DFT results

SrAl5Ga (space group #99) by r²SCAN -> formation energy per atom -0.13 eV per atom